First-principles data

Calculations on Li at an interstitial site in inverse spinel magnesium gallate (space group Imma) with r2SCAN meta-GGA (remark: may include the filling of a band) yield a binding energy of a single interstitial Li atom of -1.50 eV and an insertion voltage for a single Li atom of -1.50 V. Calculations on a (1 2 1)-oriented surface of La$_{6}$Co$_{2}$Ag (space group Immm) (nonmagnetic calculation) with r2SCAN meta-GGA yield a surface energy per unit area of 0.75 J m-2. With r2SCAN meta-GGA, we obtain for K3IrO4 (space group I4/mmm) a bulk modulus K of 42 GPa. With r2SCAN meta-GGA, we obtain for the (221) surface of Y3Tl (space group Pm-3m) a surface energy per unit area of 1.01 J m-2.